At the r2SCAN meta-GGA level, Co₃Ni₃Ti₂ (space group P-6m2, #187) shows a crystal density of 8.07 g/cm3, an energy above the lowest-energy combination of other phases of 59 meV per atom, an E_coh of 4.96 eV/atom and an electronic density of states at the Fermi level N(EF) of 0.60 per eV per atom.

At the r²SCAN+rVV10 level, F₆N₂O₇S₃(1 0 -2) surface (space group P1, #1) shows an E_surf of 0.10 J m⁻².

At the HSE06 hybrid DFT level, Nd₇O₈Te₂ (space group I4mm, #107) (remark: 4f levels left out) shows a computed band gap Eg of 0.00 eV.

According to r²SCAN+U, LiNiVO4 (space group P2/c) has a magnetic moment of 0.00 μB per atom.